With PBEsol at r2SCAN's lattice, we obtain for P on Si's site next to a vacancy of Si in HfSiO4 (I41/amd) (charge 0, C1 symmetry) an average distance between the defect P atom and 4 neighboring O atoms of 1.549 angstrom and a d(O–O) at the defect of 1.323 angstrom.